DFT results

Q: What does DFT (r2SCAN) give for trigonal ZrWN in P3m1?
A: The elastic stiffness c13 is 182.6 GPa, the elastic stiffness c33 is 437.1 GPa, the elastic stiffness c44 is 109.9 GPa, the Drude plasma energy ħω_p averaged over directions is 5.062 eV, the intraband plasma energy for polarisation parallel to the basal plane is 4.839 eV and the Drude plasma energy ħω_p along the c axis is 5.481 eV.

Task: estimate the DFT-PBEsol result for AuCu3-type MgPd$_{3}$.
Answer: room-temperature resistivity 9.0 uOhm cm

Task: estimate the DFT-PBEsol result for tetragonal GaAl$_{2}$P$_{3}$ in I$\bar{4}$m2 (+1.6% uniaxial strain along [001]).
Answer: a-axis lattice constant 3.844 Å, c 16.62 Å, ρ$_{calc}$ 2.929 g/cm³, mean nearest-neighbor separation 2.368 Å, shortest Al–X distance (X in the first shell) 2.370 Å and longest Al–X distance (X = first-shell neighbor) 2.372 Å

Task: estimate the DFT-PBE result for AlB2-type molybdenum diboride.
Answer: DOS within ~0.2 eV of E$_{F}$ 0.502 states/eV per atom and mean Fermi velocity ⟨v$_{F}$⟩ 6.341 10⁵ m/s